With DFT (LDA), we obtain for a (11-20)-oriented surface of Li1 Lu1 Te2 [R-3m, no. 166] (14.7 Å thick layer) an ionization energy of 5.02 eV.

With r2SCAN+rVV10, we obtain for a gallium substitutional on aluminum (Ga_Al) (next to 6 Al and 6 Ti) in Al3 Ti2 [P4/m, no. 83] (1/24 substitution) a density of states within about 0.4 eV of the Fermi level of 0.555 states/eV per atom.